DFT results

r2SCAN with HSE06's shift gives amorphous Si74Mg18Ti8 oxide (remark: a learned potential made the glass) a calculated Tauc gap of 4.957 eV and a n at 633 nm of 1.547.
r2SCAN with HSE06's shift gives amorphous Se78Te14Si8 (remark: a learned potential made the glass; this method failed a lab check: Tauc gap, between like materials) a calculated Tauc gap of 1.184 eV.
r2SCAN with HSE06's shift gives amorphous Sn66In16Si12Zn6 oxide (remark: a learned potential made the glass) a calculated Tauc gap of 2.413 eV and a n at 633 nm of 2.035.
r2SCAN with HSE06's shift gives amorphous SiO2-ZnO (molar ratio 80:20) (remark: a learned potential made the glass) a calculated Tauc gap of 5.215 eV and a n at 633 nm of 1.511.
r2SCAN with HSE06's shift predicts that amorphous Nb2O5-TiO2-Ta2O5 (molar ratio 42.3:46.2:11.5) (remark: a learned potential made the glass) has a calculated Tauc gap of 4.067 eV and a n at 633 nm of 2.247.
r2SCAN with HSE06's shift predicts that amorphous Y65Zr19Hf10Ta6 oxide (remark: a learned potential made the glass) has a calculated Tauc gap of 5.182 eV and a n at 633 nm of 2.045.
r2SCAN with HSE06's shift gives amorphous Si0.84Zr0.16O1.8N0.14 (remark: a learned potential made the glass) a calculated Tauc gap of 4.855 eV and a n at 633 nm of 1.582.
r2SCAN with HSE06's shift predicts that amorphous In20As9Te71 (remark: a learned potential made the glass; this method failed a lab check: Tauc gap, between like materials) has a calculated Tauc gap of 0.762 eV.
r2SCAN with HSE06's shift predicts that amorphous Si0.92Ca0.08O1.21N0.47 (remark: a learned potential made the glass) has a calculated Tauc gap of 5.363 eV and a n at 633 nm of 1.621.
r2SCAN with HSE06's shift predicts that amorphous SiO2-Al2O3-B2O3 (molar ratio 71.8:19.2:9) (remark: a learned potential made the glass) has a calculated Tauc gap of 6.815 eV and a n at 633 nm of 1.522.
r2SCAN with HSE06's shift gives amorphous SiO2-TiO2 (molar ratio 50:50) (remark: a learned potential made the glass) a calculated Tauc gap of 4.524 eV and a n at 633 nm of 1.835.
r2SCAN with HSE06's shift gives amorphous Al2O3-HfO2-SiO2 (molar ratio 37:34.2:28.8) (remark: a learned potential made the glass) a calculated Tauc gap of 5.981 eV and a n at 633 nm of 1.759.
r2SCAN with HSE06's shift gives amorphous Ge36As28Te26S10 (remark: a learned potential made the glass; this method failed a lab check: Tauc gap, between like materials) a calculated Tauc gap of 0.475 eV.
r2SCAN with HSE06's shift predicts that amorphous TiO2-Ta2O5 (molar ratio 73.4:26.6) (remark: a learned potential made the glass) has a calculated Tauc gap of 4.159 eV and a n at 633 nm of 2.283.
r2SCAN with HSE06's shift predicts that amorphous Y2O3-ZrO2-HfO2 (molar ratio 53.8:24.6:21.5) (remark: a learned potential made the glass) has a calculated Tauc gap of 5.330 eV and a n at 633 nm of 2.054.
r2SCAN with HSE06's shift gives amorphous Ge30Te43Se27 (remark: a learned potential made the glass; this method failed a lab check: Tauc gap, between like materials) a calculated Tauc gap of 0.788 eV.
r2SCAN with HSE06's shift predicts that amorphous Si0.74B0.16Mg0.1O0.63N0.8 (remark: a learned potential made the glass) has a calculated Tauc gap of 5.106 eV and a n at 633 nm of 1.774.
r2SCAN with HSE06's shift gives amorphous Al2O3-P2O5-GeO2 (molar ratio 70.1:16.8:13.1) (remark: a learned potential made the glass) a calculated Tauc gap of 5.416 eV and a n at 633 nm of 1.638.
r2SCAN with HSE06's shift predicts that amorphous Hf78Nb15Al7 oxide (remark: a learned potential made the glass) has a calculated Tauc gap of 4.379 eV and a n at 633 nm of 2.116.
r2SCAN with HSE06's shift predicts that amorphous Ta87Si13 oxide (remark: a learned potential made the glass) has a calculated Tauc gap of 4.732 eV and a n at 633 nm of 2.032.
r2SCAN with HSE06's shift predicts that amorphous Si37Te36Ge27 (remark: a learned potential made the glass; this method failed a lab check: Tauc gap, between like materials) has a calculated Tauc gap of 0.782 eV.
r2SCAN with HSE06's shift predicts that amorphous Si54Mg26Ti20 oxide (remark: a learned potential made the glass) has a calculated Tauc gap of 4.705 eV and a n at 633 nm of 1.701.
r2SCAN with HSE06's shift gives amorphous SiO2-Ta2O5-Al2O3-TeO2 (molar ratio 27.4:10.9:3.4:58.3) (remark: a learned potential made the glass) a calculated Tauc gap of 3.885 eV and a n at 633 nm of 1.944.
r2SCAN with HSE06's shift predicts that amorphous TiO2-HfO2-Y2O3 (molar ratio 68.4:26.3:5.3) (remark: a learned potential made the glass) has a calculated Tauc gap of 4.226 eV and a n at 633 nm of 2.279.
r2SCAN with HSE06's shift predicts that amorphous HfO2-SrO-SiO2 (molar ratio 73:15:12) (remark: a learned potential made the glass) has a calculated Tauc gap of 5.637 eV and a n at 633 nm of 1.964.
r2SCAN with HSE06's shift predicts that amorphous ZrO2-TiO2-Y2O3 (molar ratio 65.6:28.6:5.8) (remark: a learned potential made the glass) has a calculated Tauc gap of 4.383 eV and a n at 633 nm of 2.224.
r2SCAN with HSE06's shift predicts that amorphous As40Se60 (remark: a learned potential made the glass; this method failed a lab check: Tauc gap, between like materials) has a calculated Tauc gap of 1.571 eV.
r2SCAN with HSE06's shift gives amorphous La45Hf27Si20Al8 oxide (remark: a learned potential made the glass) a calculated Tauc gap of 5.796 eV and a n at 633 nm of 1.922.
r2SCAN with HSE06's shift gives amorphous Ge22Te46Se32 (remark: a learned potential made the glass; this method failed a lab check: Tauc gap, between like materials) a calculated Tauc gap of 0.827 eV.
r2SCAN with HSE06's shift predicts that amorphous As30Ge30Te28Se12 (remark: a learned potential made the glass; this method failed a lab check: Tauc gap, between like materials) has a calculated Tauc gap of 0.676 eV.
r2SCAN with HSE06's shift predicts that amorphous Hf0.58Al0.42O1.61N0.12 (remark: a learned potential made the glass) has a calculated Tauc gap of 4.750 eV and a n at 633 nm of 1.999.
r2SCAN with HSE06's shift gives amorphous Ge49Se40Te11 (remark: a learned potential made the glass; this method failed a lab check: Tauc gap, between like materials) a calculated Tauc gap of 0.679 eV.